DFT results

InGaZnO4 (amorphous), O atom (bonded to 2 In and 1 Zn; 2.91 Å from the defect) at an O vacancy holding two H (charge +2; as one H on metal and a hydroxyl; the missing O was bonded to 1 Ga and 3 Zn; nearest metals Zn at 1.8 Å, Zn at 1.9 Å, Zn at 2.7 Å, Ga at 3.1 Å and In at 3.4 Å) by LAK on r2SCAN geometries (remark: such values missed their lab check; a learned potential made the glass) → ¹⁷O quadrupole coupling C_Q (eQV_zz/h) 5.47 MHz